RPBE predicts that monoclinic SnGe3Se4 in C2/m, #12 ((001)-plane biaxial strain: -0.5%) has a calculated band gap of 0.00 eV. DFT (PBE) gives trigonal Cd2OS in P3m1, #156 a calculated band gap of 0.00 eV.